Computed values

Task: estimate the DFT (r2SCAN) result for an O atom (bonded to 1 In, 2 Ga and 1 Zn; to 2 Ga and 1 Zn without the defect; 3.08 Å from the defect) at interstitial H (charge -1; as a hydroxyl; nearest metals Ga at 2.4 Å, Ga at 2.5 Å, Ga at 2.7 Å, In at 2.8 Å and Ga at 2.9 Å) in amorphous InGaZnO4 (remark: not checked against measurements; a learned potential made the glass; it may ionize in a larger cell; metals trap two of the electrons, and in HSE06 such forms are almost never as stable as charge +1; without the cell's charged background, about 0.2 eV higher per unit of positive charge; with the core hole its sign may differ).
Answer: initial-state O 1s core-level shift (CLS) from the mean O binding energy in the defect-free film 0.41 eV and O 1s binding energy shift in the initial-state approximation, relative to the same atom without the defect -0.19 eV

Task: estimate the DFT (r2SCAN) result for an O atom (bonded to 4 In; 3.77 Å from the defect) at interstitial H (charge -1; as H on metal; nearest metals Zn at 1.7 Å, Zn at 1.8 Å, In at 2.8 Å, Zn at 2.9 Å and Zn at 3.1 Å) in a-In-Zn-O (cation ratio In:Zn = 1:1) (remark: not checked against measurements; a learned potential made the glass; usually not the lowest form at this charge; without the cell's charged background, about 0.2 eV higher per unit of positive charge; with the core hole its sign may differ).
Answer: initial-state O 1s core-level shift (CLS) from the mean O binding energy in the defect-free film 0.06 eV and O 1s binding energy shift in the initial-state approximation, relative to the same atom without the defect -0.05 eV

Q: What does DFT (r2SCAN) give for an O atom (neighbours Zn at 1.91 Å (which has 4 O), Zn at 1.98 Å (3 O), In at 2.11 Å (6 O)) in amorphous In-Ga-Zn oxide (In:Ga:Zn = 2:2:1) (defect-free, quenched sample 3) (remark: not checked against measurements; a learned potential made the glass)?
A: The initial-state O 1s core-level shift (CLS) from the mean O binding energy in the defect-free film is -0.62 eV.

Q: What does DFT (r2SCAN) give for an O atom (bonded to 3 In and 1 Ga; 3.07 Å from the defect) at interstitial H (charge +1; as a hydroxyl; nearest metals Zn at 2.4 Å, Ga at 2.5 Å, In at 2.7 Å, Zn at 2.8 Å and Ga at 3.1 Å) in In-Ga-Zn oxide (amorphous, 2:1:1 metal atomic ratio) (remark: not checked against measurements; a learned potential made the glass; without the cell's charged background, about 0.2 eV higher per unit of positive charge; with the core hole its sign may differ)?
A: The initial-state O 1s core-level shift (CLS) from the mean O binding energy in the defect-free film is -0.07 eV and the O 1s binding energy shift in the initial-state approximation, relative to the same atom without the defect is 0.06 eV.

Task: estimate the DFT (r2SCAN) result for an O atom (bonded to 1 In, 1 Ga and 1 Zn; 2.75 Å from the defect) at an O vacancy holding two H (charge 0; as two H on metals; the missing O was bonded to 2 In and 1 Ga; nearest metals Ga at 1.8 Å, In at 2.1 Å, In at 2.4 Å, Ga at 3.4 Å and Zn at 3.5 Å) in In-Ga-Zn oxide (amorphous, 3:1:2 metal atomic ratio) (remark: not checked against measurements; a learned potential made the glass; with the core hole its sign may differ).
Answer: initial-state O 1s core-level shift (CLS) from the mean O binding energy in the defect-free film 0.26 eV and O 1s binding energy shift in the initial-state approximation, relative to the same atom without the defect 0.03 eV

Q: What does DFT (r2SCAN) give for an O atom (bonded to 3 Ga; 2.66 Å from the defect) at an O vacancy (charge +2; the missing O was bonded to 3 Ga; nearest metals Ga at 1.8 Å, Ga at 2.2 Å, Ga at 2.4 Å, Ga at 2.4 Å and Ga at 3.2 Å) in amorphous Ga2O3 (remark: not checked against measurements; a learned potential made the glass; includes a lasting rearrangement of the glass; without the cell's charged background, about 0.2 eV higher per unit of positive charge; with the core hole its sign may differ)?
A: The initial-state O 1s core-level shift (CLS) from the mean O binding energy in the defect-free film is 0.51 eV and the O 1s binding energy shift in the initial-state approximation, relative to the same atom without the defect is 0.58 eV.

Task: estimate the DFT (r2SCAN) result for an O atom (bonded to 2 In and 1 Ga; to 3 In and 1 Ga without the defect; 3.80 Å from the defect) at interstitial H (charge -1; as a hydroxyl; nearest metals Zn at 2.3 Å, Ga at 2.4 Å, In at 2.6 Å, In at 2.6 Å and In at 2.9 Å) in In-Ga-Zn oxide (amorphous, 10:1:1 metal atomic ratio) (remark: not checked against measurements; a learned potential made the glass; it may ionize in a larger cell; metals trap two of the electrons, and in HSE06 such forms are almost never as stable as charge +1; includes a lasting rearrangement of the glass; without the cell's charged background, about 0.2 eV higher per unit of positive charge; with the core hole its sign may differ).
Answer: initial-state O 1s core-level shift (CLS) from the mean O binding energy in the defect-free film 0.03 eV and O 1s binding energy shift in the initial-state approximation, relative to the same atom without the defect 0.18 eV

Q: What does DFT (r2SCAN) give for an O atom (neighbours Ga at 1.81 Å (which has 4 O), Ga at 1.89 Å (6 O), In at 2.03 Å (5 O); 2.52 Å from the defect) at an O vacancy (charge 0; the missing O was bonded to 2 In and 2 Ga; nearest metals Ga at 1.8 Å, In at 1.8 Å, Ga at 2.2 Å, In at 2.8 Å and Ga at 3.5 Å) in a-In-Ga-O (cation ratio In:Ga = 1:2) (remark: not checked against measurements; a learned potential made the glass; includes a lasting rearrangement of the glass; with the core hole its sign may differ)?
A: The initial-state O 1s core-level shift (CLS) from the mean O binding energy in the defect-free film is -0.30 eV and the O 1s binding energy shift in the initial-state approximation, relative to the same atom without the defect is 0.48 eV.

Q: What does DFT (r2SCAN) give for an O atom (bonded to 1 Ga and 2 Zn; to 1 Ga and 3 Zn without the defect; 2.76 Å from the defect) at interstitial H (charge -1; as a hydroxyl; nearest metals Ga at 2.4 Å, Zn at 2.5 Å, Zn at 2.5 Å, Zn at 2.6 Å and Zn at 3.0 Å) in amorphous Ga-Zn oxide (Ga:Zn = 1:2) (remark: not checked against measurements; a learned potential made the glass; it may ionize in a larger cell; metals trap two of the electrons, and in HSE06 such forms are almost never as stable as charge +1; without the cell's charged background, about 0.2 eV higher per unit of positive charge; with the core hole its sign may differ)?
A: The initial-state O 1s core-level shift (CLS) from the mean O binding energy in the defect-free film is -0.31 eV and the O 1s binding energy shift in the initial-state approximation, relative to the same atom without the defect is -0.49 eV.

Task: estimate the DFT (r2SCAN) result for an O atom (bonded to 2 In and 1 Zn; 3.11 Å from the defect) at an O vacancy holding two H (charge 0; as two H on metals; the missing O was bonded to 4 In; nearest metals In at 2.1 Å, In at 2.2 Å, In at 2.6 Å, In at 2.6 Å and In at 3.3 Å) in amorphous In-Ga-Zn oxide (In:Ga:Zn = 4:2:3) (remark: not checked against measurements; a learned potential made the glass; with the core hole its sign may differ).
Answer: initial-state O 1s core-level shift (CLS) from the mean O binding energy in the defect-free film -0.29 eV and O 1s binding energy shift in the initial-state approximation, relative to the same atom without the defect 0.22 eV

Task: estimate the DFT (r2SCAN) result for an O atom (bonded to 3 In and 1 Ga; 3.00 Å from the defect) at an O vacancy (charge +2; the missing O was bonded to 2 In, 1 Ga and 1 Zn; nearest metals Zn at 2.0 Å, Ga at 2.4 Å, In at 2.4 Å, In at 2.4 Å and Zn at 3.2 Å) in In-Ga-Zn oxide (amorphous, 2:1:2 metal atomic ratio) (remark: not checked against measurements; a learned potential made the glass; includes a lasting rearrangement of the glass; without the cell's charged background, about 0.2 eV higher per unit of positive charge; with the core hole its sign may differ).
Answer: initial-state O 1s core-level shift (CLS) from the mean O binding energy in the defect-free film 0.35 eV and O 1s binding energy shift in the initial-state approximation, relative to the same atom without the defect 0.22 eV

Task: estimate the DFT (r2SCAN) result for an O atom (bonded to 4 In; 3.04 Å from the defect) at interstitial H (charge -1; as a hydroxyl; nearest metals In at 2.3 Å, Zn at 2.3 Å, In at 2.4 Å, In at 2.5 Å and In at 2.9 Å) in amorphous In-Zn oxide (In:Zn = 2:1) (remark: not checked against measurements; a learned potential made the glass; it may ionize in a larger cell; metals trap two of the electrons, and in HSE06 such forms are almost never as stable as charge +1; includes a lasting rearrangement of the glass; without the cell's charged background, about 0.2 eV higher per unit of positive charge; with the core hole its sign may differ).
Answer: initial-state O 1s core-level shift (CLS) from the mean O binding energy in the defect-free film -0.59 eV and O 1s binding energy shift in the initial-state approximation, relative to the same atom without the defect -0.11 eV

Q: What does DFT (r2SCAN) give for an O atom (bonded to 1 In, 1 Ga and 1 Zn; 3.27 Å from the defect) at an O vacancy holding two H (charge +2; as one H on metal and a hydroxyl; the missing O was bonded to 1 In, 1 Ga and 1 Zn; nearest metals Ga at 2.1 Å, Zn at 2.5 Å, In at 2.7 Å, Zn at 3.3 Å and Ga at 3.5 Å) in In-Ga-Zn oxide (amorphous, 1:3:6 metal atomic ratio) (remark: not checked against measurements; a learned potential made the glass; without the cell's charged background, about 0.2 eV higher per unit of positive charge; with the core hole its sign may differ)?
A: The initial-state O 1s core-level shift (CLS) from the mean O binding energy in the defect-free film is -0.30 eV and the O 1s binding energy shift in the initial-state approximation, relative to the same atom without the defect is -0.05 eV.

Task: estimate the DFT (r2SCAN) result for an O atom (bonded to 1 In, 2 Ga and 1 Zn; 3.21 Å from the defect) at interstitial H (charge -1; as H on metal; nearest metals Zn at 1.6 Å, Ga at 1.8 Å, Ga at 2.7 Å, Ga at 3.4 Å and Ga at 3.4 Å) in In-Ga-Zn oxide (amorphous, 1:4:1 metal atomic ratio) (remark: not checked against measurements; a learned potential made the glass; usually not the lowest form at this charge; without the cell's charged background, about 0.2 eV higher per unit of positive charge; with the core hole its sign may differ).
Answer: initial-state O 1s core-level shift (CLS) from the mean O binding energy in the defect-free film -0.21 eV and O 1s binding energy shift in the initial-state approximation, relative to the same atom without the defect -0.14 eV

Task: estimate the DFT (r2SCAN) result for an O atom (bonded to 3 Ga; 3.29 Å from the defect) at interstitial H (charge -1; as a hydroxyl; nearest metals Ga at 2.5 Å, Zn at 2.5 Å, Ga at 2.6 Å, In at 3.0 Å and Zn at 3.4 Å) in amorphous In-Ga-Zn oxide (In:Ga:Zn = 1:3:2) (remark: not checked against measurements; a learned potential made the glass; metals trap two of the electrons, and in HSE06 such forms are almost never as stable as charge +1; without the cell's charged background, about 0.2 eV higher per unit of positive charge; with the core hole its sign may differ).
Answer: initial-state O 1s core-level shift (CLS) from the mean O binding energy in the defect-free film 0.58 eV and O 1s binding energy shift in the initial-state approximation, relative to the same atom without the defect 0.00 eV

Q: What does DFT (r2SCAN) give for an O atom (bonded to 1 Ga and 3 Zn; 2.97 Å from the defect) at an O vacancy holding two H (charge +2; as one H on metal and a hydroxyl; the missing O was bonded to 4 Zn; nearest metals Zn at 2.0 Å, Zn at 2.3 Å, Zn at 2.3 Å, Zn at 2.3 Å and Zn at 3.5 Å) in amorphous In-Ga-Zn oxide (In:Ga:Zn = 1:1:4) (remark: not checked against measurements; a learned potential made the glass; without the cell's charged background, about 0.2 eV higher per unit of positive charge; with the core hole its sign may differ)?
A: The initial-state O 1s core-level shift (CLS) from the mean O binding energy in the defect-free film is 0.26 eV and the O 1s binding energy shift in the initial-state approximation, relative to the same atom without the defect is 0.27 eV.